unsupported monoclinic θ-Al$_2$O$_3$(100) film (C2/m, 6 cation layers), indexed using lattice parameters 11.8, 2.9 and 5.6 Å, 2×1 simulation cell, 2 HCl per 33 Å² added to each of the two surfaces / r2SCAN+rVV10 (remark: not checked against measurements) / average Bader charge of surface OH bonded to 3 cations -0.89 e